Calculated properties

Cr₄V₃ in R3̄, Ti_Cr center (next to 8 Cr), 1 out of 16; PBEsol; DOS within ~0.4 eV of EF: 0.998 states/eV per atom
WV₂ZrN₂ in Pmma; PBEsol; DOS within ~0.4 eV of EF: 0.510 states/eV per atom
Mn in P63/mmc, neutral Mn interstitial, 36-atom cell; r2SCAN+rVV10; DOS within ~0.4 eV of EF: 1.167 states/eV per atom
Ga₂Zn₂Pt₂Mg in R3̄m, Pd_Pt center, 1 out of 8; HSE06; DOS within ~0.4 eV of EF: 0.214 states/eV per atom
V₂MgO₄ in P3m1, Mn_V center (site 6 of 6), 1 out of 12; r2SCAN+rVV10; DOS within ~0.4 eV of EF: 0.393 states/eV per atom; spin polarisation of the electronic states near the Fermi level: 99.71 %; total spin magnetic moment of the cell: 26 Bohr magnetons; max. atomic spin moment ms: 4.085 Bohr magnetons
La8CuSn2 in P-1; HSE06; DOS within ~0.4 eV of EF: 0.820 states/eV per atom
IrAl5 in I4/mcm; PBEsol; DOS within ~0.4 eV of EF: 0.332 states/eV per atom
Ni₃IrHf₂Si₄ in P4̄m2; r2SCAN; DOS within ~0.4 eV of EF: 0.309 states/eV per atom
ZnIr₉V₂ in P4/mmm, Cr_V center, 1 out of 8; vdW-DF2; DOS within ~0.4 eV of EF: 0.797 states/eV per atom
Sn₃In in I4/mmm, Ge_In center, 1 out of 8; r2SCAN+rVV10+SOC (remark: doubtful); DOS within ~0.4 eV of EF: 0.452 states/eV per atom
InFeMn₂N in P4/mmm; r2SCAN; DOS within ~0.4 eV of EF: 0.593 states/eV per atom; spin polarisation of the electronic states near the Fermi level: -43.09 %; max. atomic spin moment ms: 3.274 Bohr magnetons
Ge₅Si₂C in Cmm2, Geᵢ× center, 32-atom supercell; GFN1-xTB (tight binding); DOS within ~0.4 eV of EF: 0.118 states/eV per atom
PtRhCa₆ in Amm2, Va_Ca× center (site 2 of 4), 24-atom supercell; r2SCAN; DOS within ~0.4 eV of EF: 0.553 states/eV per atom
W₆Ti in R3̄m, Ta_Ti center, 1 out of 4; HSE06; DOS within ~0.4 eV of EF: 0.339 states/eV per atom
WCrMn4 in F-43m; HISS; DOS within ~0.4 eV of EF: 0.653 states/eV per atom
FeTi₃N in Cmcm; SOGGA; DOS within ~0.4 eV of EF: 0.771 states/eV per atom